With r²SCAN+rVV10, we obtain for Ba3P2S8 [C2/c, monoclinic] a mass per unit volume of 3.66 g/cm^3, an energy above the convex hull of competing phases of -44 meV per atom and a cohesion energy of 4.47 eV per atom.